Calculated properties

Crystal & Space group & Case & Method & Remark & Result \\
\hline
TaZrSi & - & (001) thin film, roughly 7 angstroms thick, using the ordered phase's crystallographic axes & LDA & - & work function φ 3.51 eV \\
Zr3In & P63/mmc & - & r2SCAN+D3(BJ)-ATM & - & average DOS within approximately ±0.2 eV of the Fermi level 0.878 states/eV per atom \\
tetragonal PdPt3Ni4Ge2Ti2 & I4mm & - & r²SCAN & doubtful: the cell and its end members may not have kept one structure & energy of mixing ΔE_mix (reference states: Pd2Ni2GeTi and Pt2Ni2GeTi, both in space group P4mm) -21.21 meV atom⁻¹ \\
orthorhombic VMo2ZrS8 & Imm2 & Sc_Mo, on 1 of 4 sublattice sites & HSE06+D3(BJ) & - & net spin magnetisation per cell 4.952 μ_B; maximum site-projected spin moment 1.103 μ_B \\
trigonal U2PN2 & P-3m1 & Se_P, on 1 of 6 sublattice sites & r²SCAN & doubtful: it includes the strain energy of another functional's geometry & energy of substitution -0.82 eV \\
BaV2O6 & C222 & - & HSE06 & - & theoretical largest spacing between adjacent energy levels near the Fermi level 4.326 eV; theoretical energy gap between occupied and unoccupied states 4.326 eV \\
cubic CuAgYCa & F-43m & neutral V_Ca, 32-atom supercell, elemental reference states & HSE06 & doubtful: it includes the strain energy of another functional's geometry & formation energy E_f 1.91 eV \\
trigonal PtBaAs2O8 & P-3 & - & DD-r2SCANH & - & theoretical largest spacing between adjacent energy levels near the Fermi level 5.010 eV; theoretical energy gap between occupied and unoccupied states 5.010 eV \\
tetragonal ZnCaSr3Ba & I4/mmm & - & PBEsol & - & polycrystalline P-wave velocity 2.982 km/s; transverse acoustic velocity vT in polycrystalline form 1.748 km/s; elastic-constant Debye temperature TD 165.1 K \\
cubic ZrRb2Br6 & Fm-3m & - & LDA & - & volume 30.2 Å^3/atom \\
orthorhombic Pd3Rb2S4 & Fddd & (010) surface, 8.0 Å thick film & PBEsol & - & γ_surf 0.88 J/m2 \\
rhombohedral Ti2ZnMnO6 & R3 & In_Zn, on 1 of 4 sublattice sites & r²SCAN & - & maximum site-projected spin moment 4.242 μ_B \\
monoclinic Sn3HfS5Se3 & Pm & - & rVV10 & - & formation energy per atom -0.67 eV atom⁻¹ \\
trigonal SnIn3Cu8 & P3m1 & neutral In_Cu (site 1 of 4), 36-atom supercell, elemental reference states & HSE06 & doubtful: it includes the strain energy of another functional's geometry & formation energy E_f 1.10 eV \\
MgB4 & Pnma & (001) surface, 3.7 Å film & HSE12s & doubtful & work function φ 3.85 eV \\
hexagonal Pd3Pt & P-6m2 & - & EAM (force field) & - & volume 14.7 Å^3/atom \\
TiNb4Ge3 & I4/mcm & - & vdW-DF3-opt2 & - & average DOS within approximately ±0.4 eV of the Fermi level 0.654 states/eV per atom \\
BaInP & P4/nmm & (100) surface, 11.3 Å film & r²SCAN & - & work function φ 3.27 eV \\
rhombohedral Ta2BaAs2O11 & R-3m & - & MACE-MPA-0+D3(BJ) (machine-learned potential) & - & C44 42.61 GPa; isotropic Poisson ratio (VRH) 0.264 \\
tetragonal RuBaAs & P4/nmm & - & PBEsol & - & volume 27.7 Å^3/atom \\
TiCoP & Pnma & (010) surface, 3.5 Å film & r2SCAN+rVV10 & - & average DOS within approximately ±0.2 eV of the Fermi level 1.003 states/eV per atom \\
Ti2PdN & P63/mmc & (11-20) surface, 7.4 Å film & r2SCAN+D3(BJ)-ATM & - & average DOS within approximately ±0.2 eV of the Fermi level 0.728 states/eV per atom \\
cubic Ti4N & Pm-3m & neutral V_Ti (12-fold site), 35-atom cell, N-rich growth conditions & PBEsol & - & formation energy E_f 1.29 eV \\
CrFeIr2 & Pmm2 & Mn substituting for Cr, 1 in 8 & r²SCAN & doubtful & average DOS within approximately ±0.4 eV of the Fermi level 0.744 states/eV per atom; spin polarisation in the vicinity of the Fermi level -13.93 %; net spin magnetisation per cell 13.71 μ_B; maximum site-projected spin moment 3.506 μ_B \\
tetragonal CrW8 & I4/mmm & (100) surface, 9.4 Å thick film & PBEsol & - & work function φ 4.36 eV \\
tetragonal Zr2SrBaO6 & I-42m & (100) surface, 5.8 Å thick film & TPSS & - & E_vac − E_VBM 5.07 eV \\
monoclinic Cu3Pt4Cr & C2/m & Ni_Cu (next to 4 Cr and 8 Pt), on 1 of 12 sublattice sites & PBEsol & - & unit cell dimension a 5.443 angstrom; cell length b 5.444 angstrom; lattice constant c 7.693 angstrom; mean distance between the dopant and its 12 nearest neighbours 2.646 angstrom; relative change in volume per atom -0.335 % \\
hexagonal Al3ZnCa3Ge2 & P-62m & neutral Zn_Ge, 27-atom supercell, elemental reference states & PBEsol & - & formation energy E_f 1.05 eV \\
hexagonal SnAsSe3 & P6_3mc & atomically thin sheet, 3-layer & r2SCAN+D3(BJ) & - & work function φ 5.12 eV \\
orthorhombic Zr3HfN2 & Cmmm & Nb_Hf, on 1 of 4 sublattice sites & GAM & - & average DOS within approximately ±0.4 eV of the Fermi level 0.455 states/eV per atom \\
rhombohedral AlV7 & R-3m & Ga_Al, on 1 of 4 sublattice sites & r2SCAN+SOC & - & energy of substitution -0.09 eV \\
trigonal Al2GdSi2 & P-3m1 & (11-20) surface, 6.3 Å thick film & PBEsol & - & average DOS within approximately ±0.2 eV of the Fermi level 0.426 states/eV per atom; spin polarisation in the vicinity of the Fermi level -18.14 %; maximum site-projected spin moment 6.986 μ_B \\